First-principles data

At the DFT-HSE06 level, an As dangling bond (backed by one Al, one Ga and one In) with added O near the interface of Al2O3 on As-terminated In0.5Ga0.5As(001) (0.8 Å into the In0.5Ga0.5As from interface 2, the lower As-terminated (001) face of In0.5Ga0.5As against Al2O3) (remark: one site in one model; one charge is only metastable; a lower structure may be missing; the passivant also bonds to other atoms; this method missed its lab check) shows a trap energy ET − EV for the +1/0 transition, with respect to the In0.5Ga0.5As valence band of 0.55 eV.
According to HISS, In at the P site near the interface of pseudomorphic In0.5Ga0.5As on an InP(001) substrate (8.1 Å into the InP from interface 1, at a site bonded to 4 In) (remark: one site in one model; one charge is only metastable; the same calculation in HSE06 missed its lab check) has a trap energy ET − EV for the -1/-2 transition, with respect to the In0.5Ga0.5As valence band of 1.03 eV.
According to HISS, an As vacancy near the interface of pseudomorphic In0.5Al0.5As on In0.5Ga0.5As(001) (8.1 Å into the In0.5Al0.5As from interface 2, at a site bonded to 2 Al + 2 In) (remark: one site in one model; one charge is only metastable; the same calculation in HSE06 missed its lab check) has a trap energy ET − EV for the +1/0 transition, with respect to the In0.5Ga0.5As valence band of 1.08 eV, a trap energy ET − EV for the +1/-1 transition, with respect to the In0.5Ga0.5As valence band of 1.03 eV and a trap energy ET − EV for the 0/-1 transition, with respect to the In0.5Ga0.5As valence band of 0.99 eV.